According to RPBE, the Al(Ge)–O(i) pair in alpha-Ge (at the measured lattice, charge -1, Cs symmetry) has a bond length r(Al–O) at the defect centre (64-site cell, one-point Brillouin-zone sampling) of 1.718 Å.